Ag1 Au1 Cl2 in C2/m by optB86b-vdW => magnetization M 0.00 μB per atom
Cl1 Mo1 N1 in C2/m by vdW-DF-cx => magnetization M 0.00 μB per atom
P1 Rh6 Si3 Y1 in P-6m2 by DFT-r2SCAN => magnetization M 0.00 μB per atom
B1 Cs1 Na2 P2 in I4/mmm by r²SCAN+rVV10 => magnetization M 0.00 μB per atom
Pb1 Pt2 Y2 in P4/mbm by DFT-r2SCAN => magnetization M 0.00 μB per atom
Cl1 O4 Rb1 S1 Zn1 in P2_1/c by DFT-r2SCAN => magnetization M 0.00 μB per atom
Ge1 H1 Ti1 Y1 in I4/mmm by DFT-r2SCAN (remark: the magnetic order is undecided) => magnetization M 0.20 μB per atom
Mg2IrSi in P63/mmc by DFT-r2SCAN => magnetization M 0.00 μB per atom
C1 N2 O1 Zr4 in R-3m by DFT-r2SCAN => magnetization M 0.00 μB per atom
Bi1 H1 Mg1 Sr1 in P3m1 by DFT-r2SCAN => magnetization M 0.00 μB per atom
C2 Th1 Zn2 in P-3m1 by HSE06+D3 => magnetization M 0.00 μB per atom
Na2TmHg2Tl3 in Cmcm by DFT-r2SCAN (remark: 4f moments left out) => magnetization M 0.00 μB per atom
Ge2 S3 in P-31m by r²SCAN+rVV10 => magnetization M 0.00 μB per atom
B1 Ca1 Si1 in P6_3/mmc by DFT-r2SCAN => magnetization M 0.00 μB per atom
Cd1 Cu2 Te4 Ti1 in P-42m by DFT-r2SCAN => magnetization M 0.00 μB per atom
Cu2CdGa2Te5 in C2 by DFT-r2SCAN => magnetization M 0.00 μB per atom
Hg1 Li2 in P6/mmm by DFT-r2SCAN => magnetization M 0.00 μB per atom
Al2 Pt2 Si1 Zn1 in P-4m2 by DFT-r2SCAN => magnetization M 0.00 μB per atom
Ag1 Cl6 Cs1 Pd1 in F-43m by DFT-r2SCAN => magnetization M 0.00 μB per atom
Co1 Li2 N1 in P6/mmm by DFT-r2SCAN => magnetization M 0.00 μB per atom
YAl2 in P63/mmc by DFT-PBEsol => magnetization M 0.00 μB per atom
Co1 Ga5 Sc1 in P4/mmm by DFT-r2SCAN => magnetization M 0.00 μB per atom
Al6 Cu1 Pd3 in P-3m1 by DFT-r2SCAN => magnetization M 0.00 μB per atom
Br2 Mn1 in P-3m1 by r²SCAN+U => magnetization M 0.00 μB per atom